compound  symmetry  system  theory  remark  result
cubic Ce1 In1 Pd2  Fm-3m  -  PBEsol  -  formation energy from the elements -0.65 eV per atom
cubic La1 O6 Os1 Ra2  Fm-3m  +1% biaxial strain in the (001) plane  r²SCAN  -  largest atomic spin magnetic moment 2.146 μB; median ħω of optical transitions 7.442 eV; ΔE vs. the undeformed cell 2.632 meV atom⁻¹; mean in-plane stress σ_∥ (positive = tensile) 2.768 GPa
orthorhombic Al2 Cu3 Ni1  Pmmm  -  PBEsol  -  DOS within ~0.2 eV of E_F 0.295 states/eV per atom; G_VRH 59.67 GPa; Hill-averaged Young's modulus 159.1 GPa; ν_VRH 0.333; v_L (polycrystal) 5.815 km s⁻¹; aggregate shear-wave velocity V_S 2.910 km s⁻¹
rhombohedral Bi2 Hf1 O6 Sn1  R3  -  PBEsol  without LO-TO splitting  maximum zone-center phonon frequency (no LO-TO splitting) 597 cm-1
monoclinic As3 P1 Te6  P21/m  -  HSEsol  -  calculated direct gap E_g,dir 0.480 eV
Co2RuSi2  R3m  -  HISS  -  calculated E_g 0.00 eV
Bi2AlS4I  C2/m  -  r²SCAN  -  formation energy from the elements -0.70 eV per atom
orthorhombic Co3 Mn1 Pd1  Imm2  -2.4% biaxial strain in the (010) plane  PBEsol+DMFT  -  calculated E_g 0.00 eV